Simulation summary

R-3 Y6WO12(10-11) on I41/a SrAu2O4(110)
functional: r²SCAN+rVV10
work per unit area to separate the interface into two free surfaces: 2.69 J m⁻²
shortest nearest-neighbour distance across the interface: 2.01 Å
interface dipole barrier: -3.00 eV

F-43m BeTe(110) on F-43m CdS(110)
functional: r²SCAN+rVV10
reversible work per unit area to separate the interface into two free surfaces: 1.30 J m⁻²
smallest atom-to-atom distance between the two slabs: 2.08 Å
interface dipole potential step: 0.14 eV